| Formula | Symmetry | Theory | Result |
|---|---|---|---|
| tetragonal FeSb2 | I4/mcm | r2SCAN | mean Fe Bader volume 13.2 Å³; mean Sb Bader volume 24.2 Å³ |
| CeLu3Ru3 | R3m | r2SCAN | mean Ce Bader volume 20.3 Å³; mean Lu Bader volume 16.2 Å³; mean Ru Bader volume 25.3 Å³ |
| monoclinic La4Ag2N | C2/m | r2SCAN | mean La Bader volume 27.2 Å³; mean Ag Bader volume 32.6 Å³; mean N Bader volume 15.5 Å³ |
| orthorhombic RuBrCl2 | Ama2 | r2SCAN+rVV10 | mean Ru Bader volume 13.2 Å³; mean Br Bader volume 29.7 Å³; mean Cl Bader volume 25.7 Å³ |
| orthorhombic ZrTaNi | Fmmm | r2SCAN | mean Zr Bader volume 15.2 Å³; mean Ta Bader volume 19.2 Å³; mean Ni Bader volume 15.6 Å³ |
| hexagonal Nd3CoGaSe7 | P63 | r2SCAN | mean Nd Bader volume 19.8 Å³; mean Co Bader volume 12.0 Å³; mean Ga Bader volume 13.4 Å³; mean Se Bader volume 30.6 Å³ |
| tetragonal ScCo4Sn4Ge2 | I-42m | r2SCAN | mean Sc Bader volume 11.8 Å³; mean Co Bader volume 13.6 Å³; mean Sn Bader volume 21.2 Å³; mean Ge Bader volume 17.6 Å³ |
| Sc5Si2Sb2 | Cmce | r2SCAN | mean Sc Bader volume 12.1 Å³; mean Si Bader volume 28.5 Å³; mean Sb Bader volume 37.9 Å³ |
| monoclinic BaMoF7 | P21/c | r2SCAN+U | mean Ba Bader volume 24.6 Å³; mean Mo Bader volume 8.9 Å³; mean F Bader volume 14.8 Å³ |
| orthorhombic Sc7Au2S2 | Imm2 | r2SCAN | mean Sc Bader volume 13.4 Å³; mean Au Bader volume 37.2 Å³; mean S Bader volume 26.5 Å³ |
| Zr4NiAg | P4/mcc | r2SCAN | mean Zr Bader volume 19.4 Å³; mean Ni Bader volume 18.9 Å³; mean Ag Bader volume 22.4 Å³ |
| Na3VO2S2 | Pbca | r2SCAN | mean Na Bader volume 9.3 Å³; mean V Bader volume 8.7 Å³; mean O Bader volume 19.1 Å³; mean S Bader volume 37.9 Å³ |
| CaScMgIn | F-43m | r2SCAN | mean Ca Bader volume 15.0 Å³; mean Sc Bader volume 17.2 Å³; mean Mg Bader volume 22.5 Å³; mean In Bader volume 46.5 Å³ |
| orthorhombic CaEuRh2Sn4 | Amm2 | r2SCAN | mean Ca Bader volume 14.3 Å³; mean Eu Bader volume 20.1 Å³; mean Rh Bader volume 22.7 Å³; mean Sn Bader volume 25.5 Å³ |
| Na3Li2IO6 | C2/m | r2SCAN | mean Na Bader volume 8.0 Å³; mean Li Bader volume 3.5 Å³; mean I Bader volume 8.5 Å³; mean O Bader volume 16.7 Å³ |
| tetragonal SrZnGa3 | I-4m2 | r2SCAN | mean Sr Bader volume 19.0 Å³; mean Zn Bader volume 18.5 Å³; mean Ga Bader volume 21.4 Å³ |